Crystal & Space group & Case & Theory & Result \\
\hline
PbAuF$_{5}$ & C2/c & - & HSE06 hybrid DFT & valence-band DOS effective mass m$_{d}$* from HSE06 3.38 m_0; conduction-band DOS effective mass from HSE06 1.89 m_0; valence-band N$_{v}$*K* at the HSE06 level 2.1; HSE06 hole effective mass along the lightest direction 0.88 m_0; HSE06-calculated hole mass m$_{h}$ along the highest-mass direction 7.11 m_0; HSE06 minimum direct VB1–VB2 splitting near the VBM 1.24 eV \\
SiAs3 & R-3m & - & HSE06 hybrid DFT & calculated minimum direct band gap 1.43 eV \\
MnAg3 & P4/mmm & (102) surface & r2SCAN meta-GGA & vacuum work function 4.39 eV \\
HgIn$_{4}$Te$_{3}$ & P2/c & - & linear response in r2SCAN & e-ph coupling parameter λ from the r²SCAN meta-GGA 0.74 \\